First-principles data

IrAc6O12 [R-3] by r2SCAN (remark: the magnetic order is undecided) -> magnetic moment 0.2 Bohr magnetons per atom
Sc2Cu2CaO6 [C2/m] by r2SCAN+U -> magnetic moment 0.0 Bohr magnetons per atom
TiCdLi2O4 [P2/c] by r2SCANh -> magnetic moment 0.0 Bohr magnetons per atom
Ga3Sc9O2 [P-3m1] by r2SCAN (remark: the magnetic order is undecided) -> magnetic moment 0.3 Bohr magnetons per atom
ordered Sr0.5Ca0.5Ga2O4 [P21] by r2SCAN -> magnetic moment 0.0 Bohr magnetons per atom
rock-salt NiO by r2SCAN+U -> magnetic moment 0.0 Bohr magnetons per atom
Zn2Na2O3 [P43212] by r2SCAN -> magnetic moment 0.0 Bohr magnetons per atom
CuPtHf2 [Fm-3m] by r2SCAN -> magnetic moment 0.0 Bohr magnetons per atom